DFT results

We ran r2SCAN on Cu3 Ga1 [Pm-3m] (remark: without LO-TO splitting) and found that its ω_max(Γ) is 232 1/cm. We ran MS-PBEl on Ni1 Si1 Zn2 [P6₃/mmc] and found that its mean density of states in a window of roughly ±0.2 eV centred on E_F is 0.283 states/eV per atom.